DFT results

1. Y2Co2BeSi (space group C2/m): r2SCAN shear modulus 58 GPa, tensile modulus 147 GPa
2. YBi3Mg10O16 (space group P1): r2SCAN shear modulus 55 GPa, tensile modulus 140 GPa